{"compound": "C6Al2Cl10N2S4", "space_group": "P-1", "system": "external pressure of 6 GPa", "method": "rVV10", "me* [m0]": 1.38}
{"compound": "Cs2Cu2Cd2Se3S", "space_group": "Cm", "method": "LMBJ", "me* [m0]": 0.40}
{"compound": "Ge2O3", "space_group": "R-3", "method": "rev-vdW-DF2", "me* [m0]": 1.34}
{"compound": "urea (CH4N2O)", "space_group": "P-421m", "system": "at 2 GPa", "method": "HSE06+D3", "me* [m0]": 0.78}